Relaxed structures from a DFT study of these cases:
- C on O's site with added H near the interface of amorphous Al2O3 on amorphous InGaZnO4
- C on O's site near the interface of amorphous Al2O3 on amorphous InGaZnO4

They can include metastable forms and reference structures, such as a clean host or a free molecule. Learned potentials proposed many of the starting structures, and made any amorphous part.

A periodic cell (Al52CGa20In20O157Zn20, charge +3, net moment 1 μB), relaxed in r2SCAN:
270
Lattice="11 0 0 0 11 0 0 0 25.6374" pbc="T T T"
O 7.539 9.494 0.208
O 0.272 9.904 0.227
Ga 8.311 3.652 0.317
In 2.527 3.906 0.446
Zn 6.9 0.259 0.625
O 5.677 7.23 0.65
Zn 3.53 0.543 0.651
Ga 5.792 5.353 0.946
In 3.559 7.486 1.046
In 9.386 9.086 0.974
O 8.941 5.262 1.052
In 10.9 6.129 1.065
O 1.385 7.692 1.15
O 5.917 3.182 1.202
O 3.909 5.292 1.354
O 3.3 9.845 1.632
O 0.408 0.955 1.733
O 3.141 2.195 1.689
O 9.072 2.608 1.692
Zn 10.983 2.899 1.689
Zn 1.417 9.621 1.828
O 0.922 4.541 2.098
O 5.827 0.281 2.394
O 9.557 7.533 2.453
O 8.788 10.514 2.498
Ga 5.756 2.117 2.626
O 6.359 5.55 2.779
Zn 8.409 5.761 2.881
Ga 10.339 0.315 3.055
O 4.205 7.623 3.083
Zn 4.489 4.776 3.221
Ga 2.79 2.061 3.467
O 0.376 9.733 3.51
In 4.241 9.807 3.47
Zn 8.814 2.844 3.58
O 0.849 6.71 3.836
O 4.544 2.853 3.914
Ga 1.148 4.846 3.947
Ga 10.563 8.013 3.917
O 7.097 2.027 3.999
In 7.287 10.793 4.006
O 1.337 2.936 4.099
Zn 2.651 7.23 4.142
O 9.462 4.558 4.187
O 2.995 0.423 4.336
In 5.931 7.111 4.317
O 3.019 5.248 4.358
O 9.999 1.383 4.511
O 5.941 9.26 4.486
O 7.875 6.932 5.012
O 2.926 8.875 5.146
Zn 1.493 10.169 5.101
Ga 5.854 2.803 5.384
O 6.464 4.499 5.385
Zn 0.205 2.886 5.633
O 10.459 8.197 5.72
O 8.291 10.233 5.728
In 8.461 5.037 5.938
O 0.86 4.856 5.979
O 5.651 1.123 6.081
Zn 3.749 0.653 6.181
O 4.794 6.637 6.162
In 9.713 0.52 6.501
In 2.998 5.092 6.466
O 2.221 1.996 6.6
Zn 0.208 6.601 6.641
In 8.533 8.257 6.576
O 0.612 10.655 6.727
O 4.52 3.698 7.034
In 3.865 8.32 6.962
O 9.956 2.59 7.067
Zn 5.859 5.277 7.281
O 9.384 6.344 7.41
O 4.194 10.315 7.506
O 1.661 7.715 7.611
In 6.332 10.789 7.685
C 2.008 2.163 7.822
O 7.57 4.309 7.761
O 6.947 8.75 7.828
Ga 0.783 9.345 7.998
O 8.365 0.451 8.165
In 8.115 2.513 8.642
Ga 4.576 2.742 8.572
O 2.932 1.749 8.668
O 10.091 9.099 8.739
O 6.06 1.756 8.789
In 0.223 3.102 8.877
Zn 8.584 5.473 9.048
O 4.19 8.065 9.047
O 5.913 5.945 9.166
Zn 2.192 7.134 9.419
O 1.982 9.872 9.359
O 10.873 1.157 9.639
O 9.431 3.8 9.727
In 6.352 8.006 9.681
Ga 3.825 9.754 9.687
O 5.63 10.266 9.884
O 1.641 4.136 10.007
In 9.345 10.888 10.057
Zn 1.55 0.5 10.161
O 4.409 3.514 10.234
O 8.301 7.027 10.244
Ga 9.966 7.907 10.207
O 0.449 6.886 10.376
Ga 4.794 5.303 10.458
O 8.069 1.467 10.642
Zn 6.173 1.065 10.661
O 3.261 6.377 10.797
Ga 2.769 3.16 11.152
O 9.731 9.344 11.382
O 2.208 1.487 11.591
In 1.113 5.382 11.72
O 3.47 9.39 11.67
In 9.217 2.784 11.833
Ga 4.306 7.462 11.999
O 5.948 8.438 12.001
O 5.517 5.894 12.063
Zn 7.665 6.282 12.088
O 5.2 1.19 12.264
O 0.014 3.624 12.311
O 8.17 4.511 12.417
Zn 5.077 10.283 12.504
O 2.835 4.296 12.553
O 10.165 1.005 12.76
Ga 0.981 1.31 12.999
Ga 9.841 8.986 13.203
O 8.373 7.749 13.272
Ga 2.325 9.117 13.267
O 0.588 8.294 13.423
Zn 4.36 4.817 13.507
O 3.272 7.419 13.462
Ga 5.97 2.001 13.694
O 7.829 2.149 13.726
O 0.459 5.657 13.684
Ga 6.77 8.421 13.846
O 1.658 10.786 13.795
O 5.912 3.805 13.998
Al 0.088 3.991 14.136
Al 7.773 4.047 14.077
O 6.316 10.185 14.083
O 1.024 2.49 14.345
Al 0.641 7.029 14.7
O 9.539 9.943 14.708
In 9.356 1.06 14.821
O 9.443 3.751 14.862
O 7.495 5.596 15.021
O 3.203 9.278 15.04
O 5.749 7.615 15.227
O 4.162 5.723 15.309
Al 3.688 7.546 15.32
O 5.348 1.444 15.374
Al 2.025 10.48 15.57
O 2.026 6.798 15.706
O 10.249 7.276 15.718
Al 6.221 10.935 15.696
O 3.119 3.428 15.801
Al 5.858 5.718 15.832
O 0.707 4.28 16.027
Al 1.459 2.533 16.085
Al 2.488 5.071 16.073
Al 8.667 6.515 16.058
O 7.851 0.334 16.237
Al 9.875 9.009 16.248
O 2.313 1.015 16.284
O 8.178 8.261 16.332
O 0.589 9.678 16.308
Al 4.631 2.77 16.402
O 10.573 1.877 16.492
Al 9.813 3.56 16.685
O 5.774 4.117 16.746
O 5.565 9.752 16.8
Al 6.536 8.225 16.953
O 8.941 5.147 17.186
O 8.088 2.819 17.256
O 3.975 7.684 17.283
O 6.665 6.399 17.369
Al 7.29 4.337 17.627
O 2.806 10.202 17.707
Al 7.906 1.166 17.793
O 2.542 5.229 17.84
O 4.332 1.965 17.924
Al 4.238 9.319 17.866
O 1.579 2.595 18.038
Al 1.081 9.618 18.015
Al 2.685 1.075 18.131
Al 2.75 6.892 18.331
O 10.161 9.116 18.359
O 10.353 3.525 18.486
O 1.391 7.984 18.543
Al 10.911 1.791 18.608
Al 1.184 4.314 18.636
O 6.493 0.541 18.653
O 9.342 0.822 18.746
O 6.755 8.506 18.727
O 0.891 0.204 18.798
O 0.149 5.765 18.855
Al 9.484 5.069 19.178
Al 7.224 6.793 19.156
Al 10.721 7.452 19.215
O 7.48 4.771 19.33
O 8.97 6.865 19.286
Al 5.137 1.538 19.471
O 4.578 9.361 19.649
Al 9.496 10.286 19.591
Al 6.402 9.985 19.795
O 3.365 0.92 19.884
O 3.471 6.752 19.941
O 1.89 4.248 20.34
O 0.465 1.91 20.415
O 5.969 6.409 20.367
O 6 2.828 20.453
O 8.025 10.168 20.491
Al 0.989 0.195 20.68
Al 4.86 7.781 20.743
Al 6.173 4.641 20.78
O 2.102 9.772 20.839
O 5.595 0.375 20.893
O 9.781 4.739 20.905
Al 3.777 10.505 20.934
O 0.12 7.502 20.953
O 10.48 10.315 21.018
Al 2.961 5.482 21.055
Al 1.293 2.997 21.458
O 6.211 8.802 21.483
O 4.392 4.595 21.659
Al 1.681 8.177 21.738
Al 6.612 1.69 21.804
Al 0.055 5.806 21.767
O 3.616 8.219 22.009
O 1.813 6.278 22.14
Al 7.615 9.637 22.123
O 8.284 2.349 22.228
O 7.219 4.852 22.287
Al 8.916 4.187 22.362
O 0.988 0.47 22.506
O 2.681 2.472 22.511
O 0.376 3.934 22.609
O 3.868 10.948 22.75
Al 10.625 10.228 22.823
Al 4.143 3.372 22.916
O 7.032 0.127 23.024
O 9.077 9.082 22.98
O 5.613 2.393 23.136
O 9.798 5.934 23.069
Al 2.457 0.855 23.284
O 0.784 8.855 23.254
Al 4.149 7.917 23.629
Al 6.603 5.756 23.673
O 5.051 6.457 23.673
Al 9.285 7.457 23.723
Al 5.361 10.854 23.71
Al 8.693 1.688 23.835
O 10.01 0.528 24.181
O 9.313 3.514 24.222
O 7.596 7.158 24.202
O 5.346 9.151 24.236
Al 0.091 3.925 24.309
O 4.062 3.473 24.7
O 2.832 8.045 24.776
O 2.136 0.545 24.954
Al 5.716 2.647 25.023
Al 1.046 8.393 24.983
O 6.683 4.579 25.064
O 1.014 5.16 25.145
O 5.195 0.809 25.235
O 7.516 1.94 25.182
O 10.276 7.656 25.197
Al 6.541 8.232 25.155
O 0.602 2.6 25.379
Al 0.429 0.75 25.482

A periodic cell (Al52CGa20In20O157Zn20, charge +3, net moment 1 μB), relaxed in r2SCAN:
270
Lattice="11 0 0 0 11 0 0 0 25.6374" pbc="T T T"
O 7.515 9.512 0.236
O 0.278 9.917 0.246
Ga 8.308 3.695 0.281
In 2.525 3.901 0.452
Zn 6.884 0.29 0.64
Zn 3.534 0.558 0.682
O 5.705 7.211 0.7
Ga 5.779 5.312 0.974
In 3.57 7.498 1.039
In 9.377 9.127 0.971
O 8.952 5.29 1.062
In 10.922 6.142 1.107
O 5.887 3.233 1.166
O 1.393 7.699 1.159
O 3.885 5.304 1.36
O 9.065 2.617 1.625
Zn 10.965 2.91 1.628
O 0.406 0.978 1.744
O 3.162 2.218 1.733
O 3.294 9.853 1.651
Zn 1.41 9.605 1.854
O 0.933 4.494 2.133
O 5.807 0.377 2.393
O 9.557 7.595 2.447
O 8.781 10.552 2.532
Ga 5.741 2.214 2.619
O 6.338 5.491 2.831
Zn 8.413 5.861 2.852
Ga 10.348 0.324 3.07
O 4.163 7.582 3.083
Zn 4.319 4.879 3.248
Ga 2.828 2.107 3.515
Zn 8.873 2.871 3.51
In 4.228 9.8 3.486
O 0.374 9.749 3.552
O 0.775 6.713 3.809
O 7.136 2.16 3.926
O 4.585 2.968 3.943
O 9.7 4.558 4.03
Ga 0.927 4.828 4.001
Ga 10.529 8.041 3.954
In 7.243 10.916 4.007
Zn 2.591 7.188 4.144
In 6.006 7.161 4.187
O 1.43 2.947 4.293
O 3.053 0.458 4.36
O 6.002 9.262 4.355
O 10.006 1.396 4.535
O 2.881 5.247 4.465
O 7.998 6.878 4.85
O 2.907 8.855 5.102
Zn 1.568 10.246 5.091
Ga 5.918 2.837 5.393
O 6.86 4.364 5.705
Zn 0.247 2.793 5.759
In 8.783 5.024 5.816
O 10.39 8.173 5.777
O 8.179 10.26 5.772
O 5.769 1.043 5.86
O 0.637 4.874 6.033
O 5.003 6.673 6.01
Zn 3.836 0.785 6.221
In 9.706 0.492 6.497
In 2.812 4.764 6.531
In 8.457 8.187 6.54
O 0.62 10.689 6.689
Zn 0.168 6.624 6.784
O 4.614 3.624 6.873
In 3.845 8.152 6.858
O 9.848 2.633 7.1
Zn 5.929 5.439 7.193
O 1.732 2.585 7.322
O 4.34 10.199 7.301
O 9.209 6.205 7.462
In 6.489 10.73 7.454
C 2.676 1.702 7.556
O 1.621 7.714 7.572
O 6.946 8.694 7.813
Ga 0.75 9.347 7.941
O 8.472 0.338 8.199
O 7.001 4.035 8.39
Ga 5.314 3.137 8.516
O 6.085 1.519 8.674
In 8.202 2.374 8.683
O 10.109 9.048 8.743
O 2.942 1.423 8.763
In 0.222 3.109 8.938
O 4.088 8.115 8.945
O 5.796 6.111 9.118
Zn 8.316 5.382 9.16
Ga 3.891 9.953 9.152
O 2.01 9.814 9.291
O 10.941 1.115 9.503
Zn 2.189 7.455 9.523
O 9.409 3.794 9.712
In 6.281 8.094 9.719
O 1.719 4.059 9.925
O 5.585 10.203 9.856
Zn 1.603 0.45 10.142
O 4.5 3.588 10.09
In 9.439 10.868 10.128
O 8.247 7.025 10.247
Ga 9.943 7.84 10.199
Ga 4.73 5.395 10.45
O 0.458 6.865 10.358
Zn 6.178 0.963 10.585
O 8.094 1.408 10.661
O 3.206 6.453 10.815
Ga 2.902 3.067 11.014
O 9.749 9.283 11.39
O 2.222 1.464 11.573
In 1.235 5.353 11.667
In 9.189 2.806 11.848
O 3.375 9.364 11.817
O 5.492 5.959 12.042
Ga 4.227 7.556 12.031
O 5.905 8.489 11.996
Zn 7.58 6.303 12.097
O 5.22 1.226 12.193
O 10.995 3.681 12.256
O 2.969 4.237 12.392
O 8.142 4.536 12.4
Zn 4.942 10.335 12.483
O 10.187 1.023 12.703
Ga 1.008 1.308 12.992
Ga 9.818 8.93 13.213
O 8.314 7.757 13.279
Ga 2.281 9.107 13.324
O 0.564 8.267 13.446
Zn 4.361 4.867 13.491
O 3.247 7.345 13.526
Ga 5.967 2.017 13.653
O 7.837 2.166 13.713
O 0.654 5.619 13.678
Ga 6.706 8.464 13.814
O 1.598 10.789 13.846
O 5.907 3.818 13.975
Al 0.094 4.006 14.085
Al 7.761 4.07 14.068
O 6.253 10.224 14.06
O 1.041 2.526 14.308
Al 0.67 6.996 14.706
O 9.525 9.939 14.687
In 9.351 1.049 14.796
O 9.452 3.807 14.825
O 7.476 5.602 15.024
O 3.165 9.266 15.071
O 5.739 7.633 15.231
O 5.335 1.469 15.342
O 4.153 5.714 15.332
Al 3.674 7.539 15.342
Al 1.999 10.479 15.603
O 10.234 7.259 15.666
Al 6.194 10.956 15.677
O 3.101 3.429 15.802
Al 5.848 5.728 15.844
O 2.012 6.806 15.783
Al 1.44 2.536 16.068
O 0.688 4.279 16.052
Al 2.478 5.068 16.089
Al 8.655 6.516 16.051
O 7.833 0.34 16.214
Al 9.869 8.998 16.218
O 2.296 1.024 16.288
O 0.557 9.68 16.334
O 10.562 1.885 16.439
Al 4.622 2.78 16.389
O 8.188 8.262 16.353
Al 9.83 3.58 16.659
O 5.772 4.12 16.749
O 5.554 9.774 16.799
Al 6.531 8.244 16.947
O 8.095 2.822 17.228
O 8.938 5.154 17.183
O 3.982 7.69 17.296
O 6.66 6.413 17.37
Al 7.295 4.331 17.619
O 2.783 10.204 17.708
Al 7.909 1.171 17.77
O 4.327 1.963 17.91
O 2.546 5.22 17.857
Al 4.226 9.332 17.863
O 1.56 2.592 18.044
Al 1.055 9.617 18.041
Al 2.675 1.083 18.128
Al 2.741 6.895 18.323
O 10.162 9.112 18.402
O 10.341 3.524 18.482
Al 10.905 1.799 18.634
Al 1.176 4.316 18.635
O 1.386 7.985 18.562
O 6.499 0.558 18.651
O 9.34 0.824 18.735
O 6.753 8.522 18.725
O 0.88 0.21 18.818
O 0.141 5.765 18.868
Al 7.219 6.804 19.147
Al 9.475 5.067 19.183
Al 10.711 7.454 19.232
O 7.475 4.766 19.325
O 8.961 6.861 19.3
Al 5.134 1.548 19.46
O 4.574 9.375 19.648
Al 9.492 10.296 19.603
Al 6.4 10 19.789
O 3.361 0.931 19.88
O 3.467 6.764 19.937
O 1.891 4.252 20.34
O 0.457 1.919 20.437
O 5.966 6.419 20.361
O 5.987 2.838 20.453
O 8.018 10.18 20.499
Al 0.983 0.204 20.697
Al 4.854 7.792 20.735
Al 6.167 4.653 20.773
O 5.59 0.386 20.889
O 9.776 4.735 20.915
O 2.099 9.783 20.853
Al 3.776 10.519 20.933
Al 2.956 5.496 21.048
O 0.109 7.507 20.971
O 10.469 10.334 21.036
Al 1.301 3.009 21.462
O 6.202 8.808 21.493
O 4.387 4.615 21.661
Al 1.677 8.181 21.743
Al 6.598 1.698 21.801
Al 0.053 5.807 21.776
O 3.615 8.218 22.012
O 1.813 6.288 22.141
Al 7.608 9.64 22.128
O 8.27 2.355 22.232
O 7.208 4.868 22.287
Al 8.895 4.192 22.361
O 0.987 0.473 22.529
O 2.685 2.471 22.512
O 0.406 3.964 22.615
Al 10.62 10.233 22.834
O 3.87 10.948 22.755
Al 4.136 3.388 22.911
O 7.022 0.131 23.031
O 9.072 9.092 22.991
O 5.605 2.409 23.131
O 9.797 5.939 23.083
Al 2.462 0.858 23.295
O 0.779 8.861 23.265
Al 4.146 7.924 23.631
Al 6.604 5.777 23.677
O 5.048 6.467 23.713
Al 9.289 7.466 23.736
Al 5.356 10.848 23.722
Al 8.68 1.686 23.837
O 10.001 0.531 24.198
O 9.318 3.522 24.212
O 7.596 7.178 24.211
Al 0.092 3.948 24.305
O 5.337 9.15 24.266
O 4.055 3.49 24.698
O 2.828 8.053 24.781
O 2.149 0.556 24.973
Al 5.708 2.651 25.003
Al 1.041 8.399 24.992
O 6.707 4.606 25.061
O 5.181 0.822 25.236
O 7.498 1.956 25.171
O 1.006 5.168 25.179
O 10.277 7.67 25.213
Al 6.536 8.229 25.183
O 0.616 2.606 25.358
Al 0.435 0.755 25.484

A periodic cell (Al52CGa20In20O157Zn20, charge +3, net moment 1 μB), relaxed in r2SCAN:
270
Lattice="11 0 0 0 11 0 0 0 25.6374" pbc="T T T"
O 7.532 9.493 0.211
O 0.291 9.899 0.218
Ga 8.288 3.676 0.34
In 2.513 3.872 0.453
Zn 6.888 0.257 0.621
Zn 3.533 0.539 0.664
O 5.685 7.216 0.659
Ga 5.753 5.328 0.928
In 9.396 9.121 0.943
In 3.563 7.485 1.033
In 10.92 6.121 1.133
O 5.89 3.179 1.18
O 8.941 5.263 1.161
O 1.391 7.686 1.153
O 3.878 5.283 1.333
O 3.321 9.828 1.619
O 0.391 0.95 1.734
O 3.129 2.182 1.714
O 9.047 2.602 1.683
Zn 10.954 2.882 1.662
Zn 1.438 9.616 1.817
O 0.911 4.473 2.151
O 5.829 0.283 2.391
O 9.57 7.588 2.428
O 8.804 10.495 2.526
Ga 5.763 2.122 2.613
O 6.308 5.516 2.765
Zn 8.293 6.004 2.836
Ga 10.358 0.292 3.08
O 4.184 7.596 3.069
Zn 4.415 4.758 3.199
Ga 2.806 2.051 3.503
O 0.42 9.728 3.507
In 4.268 9.775 3.461
Zn 8.844 2.855 3.565
O 0.799 6.671 3.789
O 7.131 2.041 3.948
O 4.567 2.856 3.913
Ga 10.581 8.03 3.902
Ga 1.072 4.798 4.016
In 7.287 10.814 4.011
Zn 2.607 7.197 4.099
O 3.05 0.393 4.328
O 1.441 2.918 4.291
In 5.915 7.06 4.29
O 9.783 4.295 4.434
O 2.983 5.247 4.364
O 5.999 9.198 4.423
O 9.997 1.322 4.551
O 7.96 6.819 4.807
O 2.937 8.828 5.12
Zn 1.555 10.184 5.09
Ga 5.893 2.769 5.364
O 6.552 4.443 5.38
Zn 0.032 2.961 5.618
O 10.436 8.225 5.699
O 8.202 10.258 5.808
In 8.519 4.968 5.945
O 5.721 1.043 5.969
O 0.892 4.929 6.075
O 4.876 6.568 6.127
Zn 3.796 0.673 6.194
In 9.75 0.486 6.547
In 3 5.012 6.466
In 8.499 8.191 6.476
Zn 0.211 6.65 6.679
O 0.653 10.648 6.702
In 3.871 8.204 6.905
O 4.556 3.651 7.033
O 1.587 2.404 7.237
O 9.892 2.579 7.156
Zn 5.887 5.245 7.294
C 2.599 1.7 7.42
O 9.357 6.352 7.373
O 4.341 10.204 7.415
In 6.498 10.724 7.542
O 1.678 7.729 7.603
O 7.582 4.312 7.782
O 6.962 8.646 7.771
Ga 0.824 9.367 7.997
O 8.44 0.404 8.219
In 8.142 2.499 8.639
Ga 4.643 2.722 8.603
O 3.05 1.629 8.685
O 6.118 1.707 8.728
O 10.173 9.126 8.788
In 0.215 3.098 8.903
O 4.204 8.04 9.008
Zn 8.57 5.483 9.056
O 5.928 5.936 9.183
Ga 3.962 9.842 9.329
O 2.099 9.874 9.301
O 0.009 1.115 9.528
Zn 2.233 7.261 9.458
In 6.375 8 9.677
O 9.43 3.814 9.751
O 5.714 10.227 9.813
O 1.687 4.067 9.943
Zn 1.684 0.493 10.139
In 9.457 10.925 10.123
O 4.451 3.512 10.242
O 8.328 7.037 10.246
Ga 9.996 7.913 10.221
O 0.483 6.887 10.371
Ga 4.797 5.316 10.476
Zn 6.246 0.993 10.616
O 8.123 1.475 10.639
O 3.254 6.378 10.802
Ga 2.806 3.133 11.143
O 9.754 9.336 11.41
O 2.242 1.472 11.609
In 1.169 5.383 11.7
O 3.446 9.357 11.748
In 9.216 2.826 11.841
Ga 4.275 7.515 11.995
O 5.954 8.449 11.976
O 5.514 5.922 12.072
Zn 7.645 6.299 12.088
O 5.248 1.185 12.205
O 0.036 3.644 12.283
O 8.168 4.535 12.426
O 2.865 4.286 12.523
Zn 5.013 10.294 12.493
O 10.175 1.013 12.706
Ga 0.99 1.29 12.993
Ga 9.842 8.96 13.223
O 8.359 7.749 13.286
Ga 2.324 9.099 13.284
O 0.589 8.278 13.44
Zn 4.37 4.861 13.5
O 3.276 7.363 13.488
Ga 5.974 2.001 13.66
O 7.837 2.155 13.715
O 0.519 5.645 13.68
Ga 6.742 8.43 13.817
O 1.634 10.773 13.812
O 5.908 3.802 13.98
Al 0.101 3.992 14.116
Al 7.767 4.051 14.079
O 6.287 10.19 14.066
O 1.018 2.484 14.332
Al 0.657 7.012 14.709
O 9.546 9.947 14.71
In 9.356 1.059 14.804
O 9.452 3.758 14.845
O 7.492 5.589 15.03
O 3.191 9.261 15.051
O 5.751 7.614 15.226
O 5.342 1.446 15.344
O 4.163 5.71 15.33
Al 3.687 7.532 15.325
Al 2.016 10.47 15.575
O 2.025 6.789 15.74
O 10.249 7.268 15.706
Al 6.209 10.936 15.678
O 3.113 3.416 15.799
Al 5.859 5.718 15.841
O 0.705 4.269 16.031
Al 1.455 2.522 16.077
Al 2.49 5.058 16.082
Al 8.667 6.514 16.056
O 7.84 0.337 16.219
Al 9.878 9.003 16.247
O 2.31 1.007 16.283
O 8.188 8.258 16.345
O 0.586 9.671 16.32
Al 4.634 2.766 16.386
O 10.573 1.871 16.478
Al 9.825 3.561 16.673
O 5.78 4.109 16.744
O 5.564 9.756 16.796
Al 6.538 8.228 16.946
O 8.097 2.815 17.244
O 8.947 5.144 17.184
O 3.983 7.678 17.289
O 6.666 6.399 17.371
Al 7.297 4.328 17.62
O 2.805 10.199 17.715
Al 7.91 1.161 17.778
O 2.546 5.213 17.85
O 4.341 1.957 17.911
Al 4.24 9.316 17.863
O 1.577 2.585 18.04
Al 1.082 9.613 18.024
Al 2.69 1.073 18.126
Al 2.749 6.884 18.324
O 10.163 9.108 18.369
O 10.355 3.519 18.482
O 1.393 7.978 18.549
Al 10.911 1.784 18.61
Al 1.181 4.305 18.638
O 6.501 0.54 18.651
O 9.342 0.814 18.738
O 6.753 8.507 18.724
O 0.887 0.197 18.806
O 0.149 5.76 18.854
Al 9.483 5.065 19.171
Al 7.224 6.792 19.15
Al 10.72 7.448 19.213
O 7.482 4.763 19.325
O 8.969 6.859 19.288
Al 5.144 1.538 19.464
O 4.579 9.359 19.65
Al 9.496 10.282 19.593
Al 6.403 9.985 19.791
O 3.369 0.925 19.879
O 3.468 6.745 19.938
O 1.878 4.243 20.349
O 0.459 1.904 20.422
O 5.971 6.405 20.364
O 6.008 2.823 20.456
O 8.025 10.163 20.493
Al 0.986 0.191 20.685
Al 4.858 7.777 20.735
Al 6.179 4.638 20.776
O 2.106 9.773 20.847
O 5.596 0.373 20.889
O 9.784 4.737 20.901
Al 3.78 10.512 20.926
O 0.121 7.5 20.953
O 10.476 10.311 21.024
Al 2.958 5.477 21.051
Al 1.281 2.994 21.466
O 6.208 8.794 21.488
O 4.391 4.592 21.656
Al 1.683 8.171 21.737
Al 6.615 1.683 21.81
Al 0.052 5.808 21.758
O 3.615 8.197 22.009
O 1.808 6.266 22.142
Al 7.612 9.63 22.123
O 8.29 2.349 22.249
O 7.225 4.849 22.286
Al 8.925 4.187 22.362
O 0.984 0.463 22.517
O 2.674 2.471 22.514
O 0.352 3.917 22.623
O 3.865 10.941 22.745
Al 10.623 10.221 22.826
Al 4.139 3.371 22.913
O 7.019 0.116 23.022
O 9.075 9.081 22.989
O 5.611 2.395 23.133
O 9.8 5.93 23.068
Al 2.458 0.851 23.285
O 0.778 8.843 23.254
Al 4.149 7.896 23.625
Al 6.614 5.753 23.672
O 5.056 6.438 23.691
Al 9.293 7.454 23.729
Al 5.354 10.832 23.706
Al 8.7 1.702 23.86
O 10.007 0.527 24.199
O 7.602 7.157 24.206
O 5.338 9.133 24.241
O 9.304 3.527 24.261
Al 0.081 3.933 24.323
O 4.057 3.465 24.701
O 2.826 8.022 24.766
O 2.146 0.551 24.96
Al 5.706 2.622 25.012
Al 1.043 8.368 24.981
O 6.706 4.591 25.074
O 5.185 0.795 25.227
O 7.503 1.935 25.186
O 0.995 5.155 25.188
O 10.278 7.642 25.207
Al 6.54 8.222 25.16
O 0.607 2.595 25.375
Al 0.436 0.744 25.48
